crystal & space group & system & method & result \\
\hline
Rh$_{6}$Zn$_{5}$B & No. 71 & - & DFT (PBEsol) & density of states N(E) averaged over approximately E$_{F}$ ± 0.4 eV 0.710 states/eV per atom; Voigt–Reuss–Hill shear modulus 71.77 GPa; polycrystalline Young's modulus (Hill) 193.4 GPa; ν$_{VRH}$ 0.347; polycrystalline longitudinal elastic wave velocity v$_{l}$ 5.401 km s⁻¹; S-wave velocity of the polycrystalline material 2.612 km s⁻¹ \\
Fe$_{4}$Pt$_{3}$Ni$_{9}$ & No. 65 & - & DFT (PBEsol) & density of states N(E) averaged over approximately E$_{F}$ ± 0.4 eV 0.920 states/eV per atom; spin polarization near the Fermi level -57.79 %; largest local magnetic moment (spin contribution) 3.000 μ_B \\
ZrNi$_{2}$Si$_{2}$ & No. 129 & hafnium substitutional on zirconium ($\mathrm{Hf_{Zr}}$), 1/8 substitution & DFT (PBEsol) & density of states N(E) averaged over approximately E$_{F}$ ± 0.4 eV 0.479 states/eV per atom \\
MgNi$_{3}$ & No. 115 & palladium substitutional on nickel ($\mathrm{Pd_{Ni}}$) (12-fold site), doped with 5.56% palladium & HISS & density of states N(E) averaged over approximately E$_{F}$ ± 0.4 eV 0.525 states/eV per atom \\
L12 NbRu$_{3}$ & No. 221 & silicon substitutional on ruthenium ($\mathrm{Si_{Ru}}$), 1/24 substitution & HSE06 hybrid DFT & density of states N(E) averaged over approximately E$_{F}$ ± 0.4 eV 0.795 states/eV per atom \\
Nb$_{5}$Al & No. 12 & gallium substitutional on aluminum ($\mathrm{Ga_{Al}}$), 1/4 substitution & optB88-vdW & density of states N(E) averaged over approximately E$_{F}$ ± 0.4 eV 0.937 states/eV per atom \\
Sc$_{4}$Zn$_{3}$Si & No. 166 & - & DFT (PBEsol) & density of states N(E) averaged over approximately E$_{F}$ ± 0.4 eV 0.663 states/eV per atom \\
Ca$_{3}$Ag$_{8}$Ga & No. 8 & - & DFT-LDA & density of states N(E) averaged over approximately E$_{F}$ ± 0.4 eV 0.441 states/eV per atom \\